First-principles data

crystal, symmetry, case, functional, relative enthalpy ΔH vs. the P4/mmm polymorph [meV/atom]
Pd2CuSn, #225, at 4 GPa, RPA@r2SCAN, -29.65